Calculated properties

Calculations on CH3 adsorbed on Si-terminated NbSi2(10-12) precovered with 7.8 CH3O per nm² (1.53 nm² cell) with rev-vdW-DF2 (remark: the surface itself rearranges; the layer rearranges into a higher form than its reference, and a lower one may exist) yield a shortest interfacial C–Si bond, adsorbate C to surface Si of 1.91 Å and a longest C–H bond in the adsorbed species of 1.10 Å.

With rev-vdW-DF2, we obtain for CH₃NCH adsorbate on the Si-terminated (011) surface of IrSi (axis setting b < a < c) precovered with 7.6 Si atoms per nm² (in-plane cell area 1.57 nm²) a shortest interfacial C–Si bond, adsorbate C to surface Si of 1.96 Å, a shortest interfacial N–Si bond, adsorbate N to surface Si of 1.79 Å, a longest C–H bond in the adsorbed species of 1.11 Å and a longest C–N bond in the adsorbed species of 1.45 Å.

With rev-vdW-DF2, we obtain for CH₃NCH₂ on Si-terminated TaSi₂(101̄2) with 11.8 preadsorbed Si atoms per nm² (in-plane cell area 1.53 nm²) a shortest interfacial C–Si bond, adsorbate C to surface Si of 1.92 Å, a shortest interfacial N–Si bond, adsorbate N to surface Si of 1.72 Å, a longest C–H bond in the adsorbed species of 1.11 Å and an intra-adsorbate C–N bond length of 1.46 Å.

With rev-vdW-DF2, we obtain for CH₃CH(CH₃)NCCH₃ on the Co/Si-terminated (110) surface of CoSi₂ a shortest interfacial C–Si bond, adsorbate C to surface Si of 1.89 Å, a shortest interfacial N–Si bond, adsorbate N to surface Si of 1.89 Å, a maximum C–C bond distance in the adsorbate of 1.53 Å and a longest C–N bond in the adsorbed species of 1.49 Å.

Calculations on Ni(acac)2 adsorbed on Ni/Si-terminated NiSi(111) precovered with 5.2 Cl per nm² (1.54 nm² cell, acac: acetylacetonate) with rev-vdW-DF2 (remark: the layer rearranges into a higher form than its reference, and a lower one may exist; the search may have missed a lower arrangement of the layer) yield a shortest interfacial C–Si bond, adsorbate C to surface Si of 1.96 Å, a shortest interfacial O–Si bond, adsorbate O to surface Si of 1.78 Å, a shortest interfacial C–Ni bond, adsorbate C to surface Ni of 2.23 Å, a maximum C–C bond distance in the adsorbate of 1.52 Å, a longest Ni–O bond in the adsorbed species of 1.94 Å and a longest C–O bond in the adsorbed species of 1.46 Å.

With rev-vdW-DF2, we obtain for CHCHCH at Ni-terminated Ni₂Si(100) (δ phase, b < a < c axis convention) precovered by 15.3 Si per nm² (in-plane cell area 1.05 nm²) a shortest interfacial C–Si bond, adsorbate C to surface Si of 1.86 Å, a longest C–H bond in the adsorbed species of 1.11 Å and a maximum C–C bond distance in the adsorbate of 1.47 Å.